DFT results

crystal  symmetry  case  functional  remark  total magnetization of the cell [Bohr magnetons]  largest single-site spin moment (m_max) [Bohr magnetons]
AlFeMgO4  Imma, #74  neutral magnesium vacancy, 28-atom supercell  DFT (r2SCAN)  -  0.000  4.021
tetragonal zircon BiO4V  -  substitutional cobalt on the vanadium site, on 1 of 6 sublattice sites  DFT (r2SCAN)  -  4  2.566
MgS4Zn3  I-42m, #121  substitutional gold on the magnesium site, on 1 of 4 sublattice sites  DFT-PBEsol  doubtful  0.329  0.083
zinc-blende AlSb  -  substitutional germanium on the aluminum site, on 1 of 27 sublattice sites  DFT (LDA)  doubtful  0.000  0.000
CuMoO4-III  P-1  F substituting for O (next to 1 Cu and 1 Mo), 1 in 16  optPBE-vdW  not the ground state  2.999  0.520
CaGa4O7  C2/c, #15  substitutional lead on the gallium site (site 2 of 2), on 1 of 8 sublattice sites  DFT (LDA)  doubtful: the moment doesn't fit the electron count, so bands are partly filled on this k-mesh  0.847  0.160
double perovskite Ca2CoO6Te  -  substitutional strontium on the calcium site, on 1 of 8 sublattice sites  optPBE-vdW  -  12  2.557
Ca3MgO4  Cmmm, #65  substitutional gallium on the magnesium site, on 1 of 4 sublattice sites  DFT-PBEsol  -  0.987  0.208